According to r2SCAN+U, Fe2O3 (R-3, No. 148) has a K0 of 172 GPa, a modulus of rigidity of 85 GPa and an elastic modulus (E) of 219 GPa. As measured, Fe2O3 (hematite, R-3c) has a bulk modulus of 206.6 GPa (298 K, adiabatic), a shear modulus of 91 GPa (298 K, isotropic average) and a Young's modulus of 200 GPa (approximate). According to r2SCAN+U, FeLiRb2O4 (Cmc2_1, No. 36) has a K0 of 40 GPa, a modulus of rigidity of 15 GPa and an elastic modulus (E) of 40 GPa.